* Tl3SbTe3 [R3m]: PW91 mean electron mass 0.19 electron masses
* tetragonal PbCu₂GeS₄ [I4̄], +2.4% biaxial strain parallel to (001): DFT (PBEsol) (remark: doubtful) mean electron mass 0.38 electron masses
* ZrSnSSe3 [P3m1], +2.4% biaxial strain in the (0001) plane: r²SCAN+rVV10 mean electron mass 0.45 electron masses
* monoclinic ordered Ge₀.₂₅Si₀.₇₅O₂ [C2/m], at 2 gigapascals: DFT (PBEsol) mean electron mass 0.45 electron masses
* tetragonal Cd₇S₅Se₂ [I4̄m2], applied [001]–[110] shear of +2.25%: DFT (PBEsol) mean electron mass 0.09 electron masses
* tetragonal CuAgO [P4₃22]: DFT (PBEsol) (remark: doubtful: the gap is so narrow that the bands may be inverted) mean electron mass 0.95 electron masses
* hexagonal Mo₃WS₆Se₂ [P6̄m2], uniaxial strain ∥ [112̄0]: +2.25%, transverse dimensions constant: GFN1-xTB (tight binding) mean electron mass 0.79 electron masses
* tetragonal TiAlPbLaO₆ [P4₂/mmc], -1% biaxial strain parallel to (001): DFT (PBEsol) (remark: doubtful) mean electron mass 1.30 electron masses
* rhombohedral PdCa₄O₆ [R3̄c], -2.4% biaxial strain parallel to (0001): LAK mean electron mass 1.74 electron masses
* TiSnS2Se2 [P3m1], on the lattice of HfSnS2Se2: DFT (PBE) (remark: doubtful) mean electron mass 0.75 electron masses
* cubic TiHfSrBaO₆ [F4̄3m]: DFT (PBEsol) mean electron mass 0.61 electron masses
* orthorhombic TiHfPb₂S₆ [Pmm2]: PBEsol+U (remark: doubtful: it relaxed to a cell whose proportions differ from the given one's by over 8%) mean electron mass 0.43 electron masses
* monoclinic AlGa₅P₆ [Cm]: revPBE mean electron mass 0.18 electron masses
* trigonal Al₃PAsSb [P3m1]: DFT (PBEsol) (remark: doubtful) mean electron mass 0.14 electron masses
* tetragonal SnTi₂Pb₃O₉ [P4/mmm]: DFT (PBEsol) mean electron mass 0.69 electron masses
* NiAs-type MgTe, -2% biaxial strain parallel to (101̄0): BLYP mean electron mass 0.27 electron masses
* rhombohedral Ga₂InP₃ [R3]: revPBE mean electron mass 0.08 electron masses
* trigonal Cd₃MgS₂Se₂ [P3m1]: PBEsol+D3 mean electron mass 0.12 electron masses
* orthorhombic ordered Mg₀.₈Hg₀.₂O [Immm]: PBE+D3 mean electron mass 0.31 electron masses
* orthorhombic TiZrPb₂O₆ [Imm2], applied [010]–[001] shear of +4.5%: DFT (PBE) mean electron mass 1.05 electron masses
* hexagonal HfSiO₄ [P6̄m2], -3% biaxial strain parallel to (0001): AM05 mean electron mass 0.68 electron masses
* La2ScAlO6 [R-3], +1.6% biaxial strain in the (0001) plane, other dimensions held: BLYP mean electron mass 2.92 electron masses
* CaMg2Bi2 [P-3m1], +3% uniaxial strain along [0001]: r²SCAN+D3(BJ) mean electron mass 0.07 electron masses
* InGa2N3 [Cm], -3% uniaxial strain along [010]: DFT (PBEsol) mean electron mass 0.09 electron masses
* rhombohedral Al₃LuO₆ [R3]: optB88-vdW mean electron mass 0.39 electron masses
* tetragonal GeSi₁₁ [P4̄m2]: revPBE (remark: doubtful) mean electron mass 0.27 electron masses
* Sr2ZrSnO6 [I4/m]: DFT (PBEsol) mean electron mass 0.51 electron masses
* La2PbZrO6 [R-3]: DFT (PBEsol) (remark: doubtful) mean electron mass 1.98 electron masses
* monoclinic ordered Hf₀.₅Ti₀.₅O₂ [Cm], (010) biaxial strain, ε_∥ = +3%, ε_⊥ = 0: r2SCAN meta-GGA (remark: doubtful) mean electron mass 6.75 electron masses
* In2TeSe [P3m1]: r²SCAN+D3(BJ) mean electron mass 0.10 electron masses
* trigonal TiSiO₄ [P3̄m1], using the GeSiO₄ cell parameters: DFT (PBE) mean electron mass 1.16 electron masses
* Pb2BiNbO6 [Amm2]: r2SCAN meta-GGA (remark: doubtful) mean electron mass 0.74 electron masses